Calculations on S5 Se3 Zn8 (space group P3m1) (+1% equibiaxial strain in (0001)) with PET-OMat-S+D3(BJ) (machine-learned potential) yield a strain energy of 1.857 meV per atom and an avg. in-plane stress (+ = tension) of 1.414 GPa.
Calculations on Ti2GaAl (space group P4/mmm) (+1.5% biaxial strain in the (001) plane) with PBE yield a lattice constant a of 2.869 Å, a c of 7.902 Å, a mass density of 4.914 g/cm³, an average nearest-neighbor distance of 2.820 Å, a shortest Ti nearest-neighbour distance of 2.809 Å and a maximum distance from Ti to its first-shell neighbors of 2.869 Å.
Calculations on Ga2AlSb3 (space group Imm2) (+3% uniaxial strain along [100]) with MACE-MPA-0 (machine-learned potential) yield a V/N of 30.2 Å3/atom.
Calculations on Ag2 O2 Pd1 (space group Immm) (P = 2 GPa) with PET-OMat-S (machine-learned potential) (remark: without LO-TO splitting) yield a highest-frequency Γ mode without LO–TO splitting of 465 1/cm.
Calculations on Ba2 Cu3 Lu1 O6 (space group P4/mmm) (-0.8% equibiaxial strain in (001)) with PET-MAD-S 1.6 (machine-learned potential) yield a strain energy of 1.778 meV per atom and an avg. in-plane stress (+ = tension) of -2.471 GPa.
Calculations on tetragonal platinum(II) sulfide with GFN1-xTB (tight binding) (remark: doubtful: it relaxed to a cell whose proportions differ from the given one's by over 8%) yield a lowest zone-center optical phonon frequency (negative if imaginary) of 76.12 1/cm.
Calculations on Ge2SSe (space group P21/c) with PET-OMat-S (machine-learned potential) (remark: doubtful: it includes the strain energy of another functional's geometry) yield a formation energy from the elements of -0.24 eV/atom.
With rev-vdW-DF2, we obtain for Mo1 Re1 S8 Sn2 (space group Pmm2) (under uniaxial strain of +1% in the [001] direction) a maximum distance from Re to its first-shell neighbors of 2.411 Å and an average transverse strain of -0.212 %.
Calculations on O4 V1 Zr1 (space group Pmc2_1) (ferromagnetic) with PBEsol yield a theoretical E_gap of 0.00 eV.
With PBE, we obtain for N1 Ni3 Zn1 (space group Pm-3m) a formation energy from the elements of -0.12 eV/atom.
With PET-MAD-S 1.6 (machine-learned potential), we obtain for Hg4 Mg1 Te5 (space group I-4m2) ([110]–[001] shear strain: +0.75%) a strain energy of 0.084 meV per atom and a shearing stress (τ) of 0.111 GPa.
Calculations on Al1 In1 O3 (space group R3c) with HSE06@PBE yield a theoretical E_gap of 4.04 eV.
Calculations on Hf1 Si4 W1 (space group C2/m) with PBE yield a DOS near EF (about ±0.2 eV) of 0.289 states/eV per atom.
Calculations on Al1 B5 N6 (space group P-6m2) with LDA yield a V/N of 9.5 Å3/atom.
Calculations on Hg1 Mg1 Se4 Zn2 (space group Pmm2) (+0.5% equibiaxial strain in (001)) with MACE-MPA-0 (machine-learned potential) (remark: without LO-TO splitting) yield a highest-frequency Γ mode without LO–TO splitting of 278 1/cm.
With Tersoff (force field), we obtain for Ge3 Si1 (space group P-4m2) (-1% equibiaxial strain in (100)) a V/N of 21.6 Å3/atom.
Calculations on O4 Si1 Sn1 (space group P2) with rigid-ion Morse (force field) yield a V/N of 16.0 Å3/atom.
With PET-MAD-S 1.6 (machine-learned potential), we obtain for Mg4 N4 Zr1 (space group P-43m) a lowest zone-center optical phonon frequency (negative if imaginary) of 222.1 1/cm.
Calculations on N2 Nb1 Zr1 (space group P4/mmm) with LDA (VWN) yield a DOS near EF (about ±0.2 eV) of 0.422 states/eV per atom and a mean magnitude of the group velocity on the Fermi surface of 8.842 10⁵ m/s.
With r2SCAN, we obtain for Bi1 Ge2 Sb3 Te8 (space group Pm) a lattice constant a of 7.394 Å, a unit-cell parameter b of 4.303 Å, a c of 14.09 Å, a mass density of 6.571 g/cm³, an average nearest-neighbor distance of 2.888 Å and a β (conventional cell) of 101.2 degrees.
Calculations on a sheet of MgCdCl4 with PBE0 yield an ionization potential of 9.22 eV.
With HSE06@PBE, we obtain for Al2 Cd1 Hg1 In2 O8 (space group Pm) (-2.4% equibiaxial strain in (001)) a theoretical E_gap of 1.81 eV.
With HSE06@PBE, we obtain for Hf1 O6 Sn1 Zn2 (space group R3) (P = 16 GPa) a theoretical lowest direct bandgap of 5.076 eV.
With PBEsol, we obtain for Co3 Fe1 Ni3 Pt1 (space group Pmm2) (under uniaxial strain of -1.2% in the [010] direction) a DOS near EF (about ±0.2 eV) of 1.013 states/eV per atom, a spin polarization ratio near the Fermi energy of -66.56 %, a highest spin magnetic moment among all atomic sites of 2.508 μ_B, a strain energy of 1.835 meV per atom and a uniaxial stress (tension positive) of -4.275 GPa.